r2SCAN meta-GGA run on RbBa₃Ir₆O₁₉ in No. 164 finished: maximum local moment m_max = 0.54 Bohr magnetons, saturation magnetic polarisation Js = 0.02 T, unsigned degree of spin polarisation at EF = 6 %, energy advantage of parallel spin alignment over the best alternative arrangement = -13 meV per magnetic atom
r2SCAN+D4 run on 1T-VS2 in P-3m1 finished: elastic shear modulus = 30 GPa, E = 72 GPa
r2SCAN+U+rVV10 run on CuMg(OH)₄ in No. 14 finished: elastic shear modulus = 33 GPa, E = 85 GPa
r2SCAN meta-GGA run on La₃CSb in No. 194 finished: V/N = 28 A^3/atom
r2SCAN meta-GGA run on ZrNbSi in No. 129 finished: heat of formation = -0.8 eV atom⁻¹
r2SCAN+U run on Mg₈Mo₁₆O₃₁N in No. 8 finished: elastic shear modulus = 47 GPa, E = 128 GPa
GGA-PBEsol run on TiWRe₂ in No. 225, (211)-oriented surface finished: work function = 4.3 eV
the study of adsorption in HSE06 (starting from r2SCAN+rVV10's structures) run on CuInTiS4 in P4122, (110) surface, slab: large finished: HSE06 adsorption energy of CO = -0.45 eV
r2SCAN+rVV10 run on Sc₄Zr₉S₂₄ in No. 12 finished: elastic shear modulus = 26 GPa, E = 64 GPa
an optimally tuned hybrid with spin-orbit coupling run on TlAsO₃ in No. 148 finished: computed VBM–CBM gap = 4.3 eV
r2SCAN meta-GGA run on Ca₇Mg₁₀Al₁₆Te₄₀ in No. 146 finished: heat of formation = -0.9 eV atom⁻¹
r2SCAN meta-GGA run on Fe2Co3NiAl2 in Pn-3m finished: net magnetic moment μ = 1.4 Bohr magnetons per atom
r2SCAN+rVV10 run on AgZn2AlSe3S in Cm finished: heat of formation = -0.8 eV atom⁻¹
r2SCAN+rVV10 run on CsSn₇Se₈S₆ in No. 148 finished: V/N = 33 A^3/atom
r2SCAN+rVV10 run on zinc orthoborate (Zn₃(BO₃)₂) in No. 58 finished: energy of the next band above the CBM at the same k-point, relative to the CBM = 1.60 eV, minimum VB1–VB2 splitting over states near the VBM = 0.48 eV, minimum eigenvalue of the hole effective-mass tensor = 0.74 m₀, maximum eigenvalue of the hole effective-mass tensor = 4.33 m₀, absolute VBM offset between spin channels = 0.00 eV, energy separation to the next band at the valence band maximum = 0.68 eV
HSE06 hybrid DFT run on BaHfS3 in Pnma finished: computed lowest direct bandgap = 2.03 eV, computed band gap in the presence of spin-orbit coupling = 1.93 eV